{"formula": "tetragonal copper dialuminide", "sg": "I4/mcm", "case": "substrate-free layer, 0.99 nm thick, parallel to the (110) plane, ordered chlorine adsorption at 4.9 atoms/nm² on the upper face of a slab of 9 atomic planes, each side ending in Al initially 1.35 Å from the Al plane beneath, conduction along [1-1-1] at 300 K", "xc": "RPBE on rescaled r²SCAN geometries", "remark": "not checked against measurements", "ballistic conductance per unit width [G₀/nm]": 7.22, "ballistic conductance per unit cross-sectional area [×10¹⁵ S/m²]": 0.554, "ballistic conductance per unit area relative to bulk": 0.570, "electrical conductivity normalized to the bulk value for the same constant relaxation time": 0.375, "ballistic conductance ratio G/G_clean (same crystallographic direction)": 0.574}
{"formula": "pre-reaction complex for the gas-phase abstraction reaction WOF4 + SiH3 → WOF3 + SiH3F", "case": "doublet state", "xc": "PW6B95-D3(BJ)//ωB97X-D3(BJ)", "remark": "not checked against measurements; strong spin-orbit coupling is left out", "ΔH_298 with respect to the isolated reactants [kJ mol⁻¹]": -24.3}